Computed values

tetragonal SrCuGa (space group P4/nmm), using the SrRhGa cell parameters | HISS | density of states within about 0.2 eV of the Fermi energy 0.502 states/eV per atom
tetragonal AgHg2BSe4 (space group I-4), biaxially strained by +0.8% in the (001) plane | MACE-MPA-0 (machine-learned potential) (remark: without LO-TO splitting) | top zone-centre optical mode 473 1/cm
orthorhombic ZrMoSiGe (space group Pmm2) | DFT (PBEsol) | density of states within about 0.2 eV of the Fermi energy 0.569 states/eV per atom | modulus of rigidity (Hill average) 69.21 GPa | polycrystalline Young's modulus (Hill) 180.3 GPa | νH 0.303 | longitudinal wave velocity of the polycrystalline aggregate 5.835 km/s | transverse acoustic velocity vT in polycrystalline form 3.103 km/s
tetragonal Cd3Pd (space group I4/mmm) | r2SCAN meta-GGA | cell volume per atom 19 Å3/atom
trigonal AgIr2Sn2 (space group P-3m1) | r2SCAN+SOC | cell volume per atom 19 Å3/atom
tetragonal MgAlIn2 (space group I-4m2), biaxially strained by +1.5% in the (001) plane | HSE06 hybrid DFT | density of states within about 0.2 eV of the Fermi energy 0.365 states/eV per atom | average electron speed at the Fermi level 13.17 10⁵ m/s | mean biaxial stress (tension positive) 1.456 GPa
hexagonal Ta2V3N5 (space group P-6m2) | PET-OMat-S (machine-learned potential) | formation energy per atom -1.2 eV/atom
monoclinic LiSeO3F (space group C2/m) | rVV10 | frequency of the lowest Γ-point optical mode (negative values denote imaginary frequencies) 32.16 1/cm